Simulation summary

formula, space group, system, theory, remark, result
"protolysis of Nb(N(CH3)2)5 by CH3OH in the gas phase, giving Nb(N(CH3)2)4(CH3O) and HN(CH3)2", -, -, transition-state theory with Eckart tunneling on ωB97M-V//ωB97X-D3(BJ), "this method missed its lab check on rates; overstated, as the saddle lies below the reactants", "log10 rate constant (cm3 molecule-1 s-1, 100 °C, high-P limit) -14.6; log10 rate constant (cm3 molecule-1 s-1, 200 °C, high-P limit) -14.8; log10 rate constant (cm3 molecule-1 s-1, 300 °C, high-P limit) -14.9; log10 rate constant (cm3 molecule-1 s-1, 400 °C, high-P limit) -14.9"
near-interface N_O in an a-HfO2/a-InGaZn4O7 stack, -, "at a depth of 5.5 Å in amorphous HfO2 from interface 2, 4-fold coordinated by Hf", hybrid DFT (HSE06), one site in one model, "net spin magnetic moment in charge state +4 1 Bohr magnetons; shortest bond distance from the N atom, to a neighbouring O, charge state +4 1.309 Å; IAO charge of the N atom, charge state +4 0.07 e; largest Hirshfeld-projected spin on any one atom, an N atom, charge state +4 0.55 Bohr magnetons"
clean Co(0001) surface, -, "band of the symmetric Co-O stretch of O bonded to three Co (one mode per cell) at the reacting site after the step MoO2Cl2 → MoOCl2* + O*, cell area 0.8 nm²", DFT-PBEsol, the product may have lower forms, mean bond length ⟨r⟩ of the stretching bonds 1.829 Å
"isolated Pd adatom on H-covered Ru(0001) (1 ML H, fcc sites)", -, -, transition-state theory on RPBE with r2SCAN+rVV10's prefactor, the same calculation in r2SCAN+rVV10 missed its lab check on barriers, Γ_hop per path in the easiest direction at 25 °C 1e+07 s⁻¹; Γ_hop per path in the easiest direction at 100 °C 1.1e+08 s⁻¹; Γ_hop per path in the easiest direction at 250 °C 1.8e+09 s⁻¹; Γ_hop per path in the easiest direction at 400 °C 8e+09 s⁻¹
clean W(110) surface, -, "N atom (bonded to N, and to 3 W of the surface) of intact adsorbed N2O, θ = 0.88 nm⁻²", PBEsol ΔSCF on r2SCAN+rVV10 geometries, "its lab check passed, but had no case like this; at best metastable, as a reacted form is lower", N 1s core-level binding energy relative to EF (calibrated against one experimental peak) 398.12 eV
fluorinated anatase TiO2 (001) surface (4.7 terminal F/nm²) with 3.1 HF/nm² adsorbed, -, 1.28 nm² surface cell, r2SCAN+rVV10, "a rebuilt layer, which a real surface needn't reach", "Q_Bader (mean, before modification) of surface Ti that ends up bonded to 1 added F 2.34 e; final-state mean Bader charge of surface titanium bonded to 1 added F 2.40 e; mean Ti–O back-bond length before modification, for back bonds that stay intact, surface Ti bonded to 1 of the added F 1.920 Å; average backbond length to O after the modification for surface Ti bound to 1 of the added F (intact backbonds only) 1.934 Å"
ordered Hf0.5Zr0.5O2, No. 7, "Va_O–Y_Zr pair, O position, neighbour shell 1 Hf + 2 Zr averaging 2.11 Å, spin moment 1 μB at q = +2, 0 μB at q = +1", DD-r2SCAN, the host also self-traps holes; such values missed their lab check, vertical optical transition energy for hole ionization at q = +2 2.20 eV
cubic Au, No. 225, "free-standing (111) slab, 0.71 nm thick,, 3 atomic planes, ordered array of 6.8 F adatoms per nm² on the upper surface", DFT (r2SCAN), -, Fermi-level DOS normalized per conductor atom 0.270 states/(eV atom)
cubic GaAs, No. 216, "Bi on As's site at the Ga core of the perfect 60° dislocation, Burgers vector 1/2⟨110⟩, line along ⟨110⟩, glide plane (111), core structure: glide set, with a 5/7 ring and a single period, one defect per 16.0 Å of line", DFT (r2SCAN), -, "Bi nearest-neighbour distance at the dislocation core (q = 0) 2.67 Å; net atomic charge of Bi at the dislocation core from Löwdin population analysis, charge state 0 0.18 e; distance of the lowest-energy site from the dislocation core centre, charge state 0 3.3 Å; Voronoi excess volume, before segregation, of its most favourable core site at charge 0 15.2 %"
monoclinic Al7BN8, No. 8, "P_N defect, ordered alloy, substitution at a 2a site surrounded by 1 boron and 3 aluminum atoms, on average 1.83 Å away", r2SCAN with HSE06 band edges, an unsure finite-size correction; the host's gap may be too narrow, charge-state transition level (+6/+4) referenced to the VBM 0.94 eV; charge-state transition level (+6/+4) under the CBM 4.14 eV; charge-state transition level (+4/+2) referenced to the VBM 1.11 eV; charge-state transition level (+4/+2) under the CBM 3.97 eV
"amorphous mixed oxide of indium, gallium and zinc in the atomic proportions 10:1:1", -, "O atom (neighbours In at 2.15 Å (which has 5 O), In at 2.23 Å (5 O), In at 2.29 Å (6 O), In at 2.33 Å (5 O)), defect-free, melt-quenched sample 6, broadened by 1 eV, energy scale aligned to the experimental peak of ZnO", r2SCAN with a full core hole, not checked against measurements; a learned potential made the glass, "O K-edge absorption intensity at the top of peak 1 of 2 (as a cross section) 1.21 Mb; O K-edge XANES peak height (absolute cross section, 2nd of 2 peaks) 0.93 Mb"
interstitial Si near the interface of Si4O5N2 on Si(001), -, "1.6 Å into the Si from interface 1, bonded to 5 Si at charge +2, bonded to 4 Si at charge -1, Fermi level at the VBM of Si, against Si", hybrid DFT (HSE06), one site in one model; the defect moves or rebonds away from this site; its depth differs with its charge; not checked against measurements, defect formation energy in charge state +2 2.83 eV